{"compound": "EuSbO4", "space_group": "P21/c", "system": "temperature: 300 K", "method": "r2SCAN", "phonon frequency below which 50% of the heat is carried for a grain size of 100 nm [cm⁻¹]": 76, "phonon frequency below which 90% of the heat is carried for a grain size of 100 nm [cm⁻¹]": 248}
{"compound": "Y3O4Br", "space_group": "Cmcm", "method": "r2SCAN", "mean vibrational wavenumber of the Y sublattice [cm⁻¹]": 196, "mean vibrational wavenumber of the O sublattice [cm⁻¹]": 413, "mean vibrational wavenumber of the Br sublattice [cm⁻¹]": 86}
{"compound": "antiperovskite InNd3N", "method": "r2SCAN", "λ_ep": 0.27, "proportion of the total e-ph coupling strength λ carried by the three lowest-lying branches [%]": 20, "superconducting transition temperature neglecting 4f magnetic moments [K]": 0.00, "superconducting critical temperature T_c in anisotropic theory with 4f magnetism ignored [K]": 0.00, "γ (with electron-phonon mass enhancement) [mJ/(K² mol of formula units)]": 5.4, "density of states at the Fermi level for both spins [per eV per atom]": 0.36}
{"compound": "Ba2PtIrN2 (barium platinum iridium nitride)", "space_group": "Pmmm", "method": "r2SCAN", "maximum phonon energy [meV]": 100}
{"compound": "beta-VBaSi2O7", "method": "r2SCAN+U", "remark": "without LO-TO splitting", "highest Γ-point phonon frequency [cm⁻¹]": 1120}
{"compound": "NaCl-type HoN", "system": "temperature: 600 K", "method": "r2SCAN", "lattice thermal conductivity [W/m-K]": 9.4, "κ_lat without phonon-isotope scattering [W/m-K]": 9.4, "lattice thermal conductivity including grain-boundary scattering (100 nm grains) [W/m-K]": 7.5, "phononic thermal diffusivity [mm²/s]": 3.4, "isochoric heat capacity per unit volume [MJ/(m³ K)]": 2.77, "heat-capacity-weighted mean anharmonic linewidth relative to frequency (%)": 3.8}
{"compound": "MgSrAsF", "space_group": "P4/nmm", "system": "temperature: 300 K", "method": "r2SCAN", "phonon frequency below which 50% of the heat is carried for a grain size of 100 nm [cm⁻¹]": 90, "phonon frequency below which 90% of the heat is carried for a grain size of 100 nm [cm⁻¹]": 258}
{"compound": "chalcopyrite BeGeN2", "method": "r2SCAN", "root-mean-square displacement of Be along one axis at 0 K [Å]": 0.057, "root-mean-square displacement of Ge along one axis at 0 K [Å]": 0.032, "root-mean-square displacement of N along one axis at 0 K [Å]": 0.047}